{"formula": "added Pt atom in a-W2C", "case": "relaxed from the largest voids, mean over sites", "xc": "PBEsol on r2SCAN geometries", "remark": "the same calculation in r2SCAN missed its lab check; a learned potential made the glass; single hops understate the barrier to diffusion", "lowest hopping barrier (single jump) [eV]": 2.46}
{"formula": "bare Ir(111)", "case": "ordered monolayer of the carboxylic acid C7H6O2 (R-COOH → RCOO* + ½ H2, R = phenyl), 5.24 molecules per nm², 2 per cell", "xc": "r2SCAN+rVV10 on rev-vdW-DF2 geometries", "remark": "not checked against measurements; a thicker slab probably binds a little more strongly", "average reaction energy per adsorbate (uncoated surface and gas as reference, negative = favourable) [eV]": -1.30}